Simulation summary

When orthorhombic V3InC in Cmcm is calculated with DFT-r2SCAN, the compression modulus is 145 GPa. When orthorhombic BaLa2Te4 in Cmcm is calculated with r2SCAN+rVV10, the hole effective mass along c is 0.46 m₀, the hole effective mass along the b axis is 2.3 m₀ and the hole effective mass along [100] is 3.1 m₀.